compound & space group & system & theory & remark & result \\
\hline
ZrSnHf₂Si₂O₁₂ & C2 & uniaxial [010] strain of -2% & LDA & - & E_strained − E_unstrained 1.022 meV per atom; longitudinal stress in uniaxial tension (+) or compression (−) -0.756 GPa \\
ordered Ga₀.₂₅Al₀.₇₅As₀.₂₅Sb₀.₇₅ & Cm & +2% (100) biaxial strain, out-of-plane dimension fixed & PET-OMAD-S (machine-learned potential) & - & E_strained − E_unstrained 8.525 meV per atom; average in-plane stress (tensile positive) 2.393 GPa \\
AuAg₂Cu₂In₇ & P2 & -2% (001) biaxial strain & PBEsol & doubtful & E_strained − E_unstrained 5.662 meV per atom \\
tetragonal PbTiO3 & P4mm & +1.6% uniaxial strain along [001], other dimensions held & PBE & - & E_strained − E_unstrained 0.211 meV per atom; longitudinal stress in uniaxial tension (+) or compression (−) 0.713 GPa \\
α-bismuth selenide & - & +1% (0001) biaxial strain & PET-OMat-S+D3(BJ) (machine-learned potential) & - & E_strained − E_unstrained 1.401 meV per atom; average in-plane stress (tensile positive) 0.777 GPa \\
Fe₃Co₄Ni₅ & Pmm2 & [001], [010] shear strain component = +5.4% & EAM (force field) & - & E_strained − E_unstrained 10.98 meV per atom; σ_shear 5.859 GPa \\
Co₂Ni₃Si₁₀ & R3̄m & +1.6% (0001) biaxial strain & SevenNet-l3i5 (machine-learned potential) & - & E_strained − E_unstrained 3.895 meV per atom; average in-plane stress (tensile positive) 3.000 GPa \\
ordered Hf₀.₅Ti₀.₅Se₂ & - & two-dimensional crystal, +1% uniaxial strain along the shortest lattice vector & PET-OMAD-S (machine-learned potential) & - & E_strained − E_unstrained 0.709 meV per atom; 2D uniaxial stress σ (positive in tension) 0.592 N/m \\
zirconia & Pca2₁ & uniaxial [010] strain of -3% & PBE & - & E_strained − E_unstrained 9.487 meV per atom; longitudinal stress in uniaxial tension (+) or compression (−) -8.303 GPa \\
wurtzite magnesium telluride & - & +1.6% (112̄0) biaxial strain & r²SCAN+rVV10 & - & E_strained − E_unstrained 3.099 meV per atom; average in-plane stress (tensile positive) 0.954 GPa \\
β-silicon nitride & P6₃/m & +3% (112̄0) biaxial strain, out-of-plane dimension fixed & PBEsol & doubtful & E_strained − E_unstrained 32.10 meV per atom \\
W2S3Te & Pmc21 & -1.2% uniaxial strain along [100] & PET-OMat-S+D3(BJ) (machine-learned potential) & - & E_strained − E_unstrained 1.714 meV per atom; longitudinal stress in uniaxial tension (+) or compression (−) -2.343 GPa \\
YYbAl₂O₆ & P3̄m1 & [11̄00], [0001] shear strain component = +1.2% & SevenNet-0 (machine-learned potential) & - & E_strained − E_unstrained 0.355 meV per atom; σ_shear 0.777 GPa \\
hexagonal cadmium telluride & - & [0001], [11̄00] shear strain component = +1.5% & Stillinger-Weber (force field) & - & E_strained − E_unstrained 0.342 meV per atom; σ_shear 0.212 GPa \\
ordered In₀.₂₅Ga₀.₇₅Se₀.₅S₀.₅ & P3m1 & -2.25% (0001) biaxial strain, out-of-plane dimension fixed & PBE+D3(BJ) & - & E_strained − E_unstrained 9.868 meV per atom; average in-plane stress (tensile positive) -2.901 GPa \\
calcium chloride & Fm3̄m & +1% (001) biaxial strain & SevenNet-l3i5+D3(BJ) (machine-learned potential) & - & E_strained − E_unstrained 1.614 meV per atom; average in-plane stress (tensile positive) 1.028 GPa \\
ordered Ge₁.₅Si₁.₅C & Pmm2 & +3.6% (001) biaxial strain, out-of-plane dimension fixed & PBEsol & doubtful & E_strained − E_unstrained 30.28 meV per atom \\
anti-CdI2-type tantalum hemicarbide & - & -2.4% (0001) biaxial strain & PET-MAD-S 1.6 (machine-learned potential) & - & E_strained − E_unstrained 22.57 meV per atom; average in-plane stress (tensile positive) -11.13 GPa \\
ordered In₀.₇₅Ga₀.₂₅P & R3m & uniaxial [0001] strain of +3%, laterally clamped & MACE-MPA-0 (machine-learned potential) & - & E_strained − E_unstrained 8.568 meV per atom; longitudinal stress in uniaxial tension (+) or compression (−) 3.534 GPa \\
TiO2(B) & C2/m & +1.5% uniaxial strain along [010] & GFN1-xTB (tight binding) & - & E_strained − E_unstrained 1.192 meV per atom; longitudinal stress in uniaxial tension (+) or compression (−) 2.407 GPa \\
gallium oxide & R3̄ & uniaxial [0001] strain of +2.4% & SevenNet-0 (machine-learned potential) & - & E_strained − E_unstrained 3.748 meV per atom; longitudinal stress in uniaxial tension (+) or compression (−) 4.737 GPa \\
MnFe₂Co & R3̄m & uniaxial [112̄0] strain of -1% & MEAM (force field) & - & E_strained − E_unstrained 0.587 meV per atom; longitudinal stress in uniaxial tension (+) or compression (−) -1.655 GPa \\
MoCo₂ & Fd3̄m & uniaxial [001] strain of +1.5%, laterally clamped & EAM (force field) & - & E_strained − E_unstrained 2.223 meV per atom; longitudinal stress in uniaxial tension (+) or compression (−) 3.614 GPa \\
ordered Sn₀.₇₅Si₀.₂₅ & P3m1 & -1% (0001) biaxial strain & SCAN & - & E_strained − E_unstrained 2.399 meV per atom; average in-plane stress (tensile positive) -1.239 GPa \\